At the DFT (r2SCAN) level, the Ba-Zn-Ga compound BaZn6Ga12 [R-3m] shows a N(EF) of 0.32 per eV per atom.
At the hybrid DFT (HSE06) level, the scandium americium oxide ScAm3O6 [R-3] shows a calculated band gap of 2.60 eV.
According to DFT (r2SCAN), the La-Rh-Ag-In compound La3Rh2AgIn3 [P-62m] has a mean atoms-in-molecules (AIM) charge on La of 1.39 e, a mean atoms-in-molecules (AIM) charge on Rh of -1.36 e, a mean atoms-in-molecules (AIM) charge on Ag of -0.84 e and a mean atoms-in-molecules (AIM) charge on In of -0.21 e.
According to DFT (r2SCAN), the zinc beryllium selenide ZnBeSe2 [P3m1] has a band gap pressure coefficient of 58.4 meV/GPa, a calculated band gap volume deformation potential of -4.11 eV, a calculated change in the smallest direct energy gap per unit volumetric strain of -4.11 eV and a bulk modulus −V(∂P/∂V) of 70.4 GPa.
At the DFT (r2SCAN) level, the Ir-Pt-Zn compound IrPt2Zn5 [I4/mmm] shows an Ir 5d PDOS at EF (states/eV/Ir atom) of 0.51, a Pt 5d PDOS at EF (states/eV/Pt atom) of 0.23 and a Zn 3d PDOS at EF (states/eV/Zn atom) of 0.010.
According to DFT (r2SCAN), the strontium ruthenium oxide Sr16Ru15O48 [P-1] has a B0 of 169 GPa.
According to DFT (r2SCAN), La2Pd2GeAs [P-6m2] has a bare plasma frequency ωpl of 3.06 eV, an rms Fermi velocity ⟨v_F²⟩^(1/2) of 3.79 ×10⁵ m/s, a ρ·λ of 24.8 ×10⁻¹⁶ Ω m², an ωp,min of 1.20 eV, an ωp,max of 3.65 eV and a ρλ along the most favorable axis of 19.2 ×10⁻¹⁶ Ω m².
According to r2SCAN+rVV10, C16H13BrO2 [P21] has an electron effective mass mn* (density of states) of 8.3 m₀, a 300 K effective density of conduction-band states NC of 6e+20 cm^-3, a CB1–CB2 separation of 0.00 eV, a hole effective mass mh* of 15 m₀, a valence band DOS mass of 7.9 m₀ and a hole effective density of states (Nv) at 300 K of 5.6e+20 cm^-3.